Simulation summary

- ZrSnO3 (R-3, no. 148), Ni_i: the study of a defect (r²SCAN+rVV10, against HSE06's band edges) mid-gap defect formation energy in the most favourable chemical-potential limit 2.24 eV, interstitial E_f at E_F = E_g/2 (elemental chemical potential) 1.74 eV
- HfIrCu (Cmcm, no. 63), (010) slab: r2SCAN work function Φ 4.5 eV
- burnt lime (CaO): an optimally tuned hybrid calculated band gap 6.4 eV [experiment: band gap = 6.9 eV (direct, from optical data)]
- Ti5Sn2N3 (R-3m, no. 166): r2SCAN density ρ 6.48 g/cm3, ΔE vs. competing phases 26 meV/atom, cohesive energy (E_coh) 5.73 eV atom⁻¹, D(E_F) 0.67 per eV per atom
- V2CuC (P63/mmc, no. 194): r2SCAN shear modulus 61 GPa, Young's modulus (Y) 166 GPa
- ordered Hf0.5Zr0.5O2 (P21, no. 4), (102) slab: r2SCAN (remark: with the H2O split) adsorption energy for H2O bound to a cationic metal or metalloid centre -1.53 eV, adsorption energy difference (H2O minus NH3) at a metal or metalloid cation site -0.02 eV
- Bi3Te2Se2 (C2/m, no. 12): r²SCAN+rVV10 density ρ 7.51 g/cm3, ΔE vs. competing phases 78 meV/atom, cohesive energy (E_coh) 2.85 eV atom⁻¹, D(E_F) 0.38 per eV per atom
- Zn2GeAs4 (Pnma, no. 62): HSE06 calculated band gap 1.0 eV
- NaHf3N4 (P63/mmc, no. 194): PBEsol total magnetic moment per atom 0.0 μB per atom
- PbZn15O16 (Cm, no. 8): B3LYP total magnetic moment per atom 0.0 μB per atom
- Cu16Cd7Sn8WTe16S16 (Cm, no. 8): r²SCAN+rVV10 density ρ 5.70 g/cm3, ΔE vs. competing phases 109 meV/atom, cohesive energy (E_coh) 3.43 eV atom⁻¹
- Sc2MoO6 (P321): r²SCAN+U calculated direct band gap 2.88 eV
- LaRuSiN (P4/nmm), neutral N vacancy: r2SCAN ΔM_tot per vacancy 0.00 μB
- Hf3PdN (Cmcm, no. 63), (130) slab: r2SCAN E_surf 1.9 J/m^2
- Bi3O3S (R-3, no. 148): r²SCAN+rVV10 volume 19 Å³/atom
- ordered AgGaSe1.5S0.5 (C2, no. 5): HSE06 calculated direct band gap 1.65 eV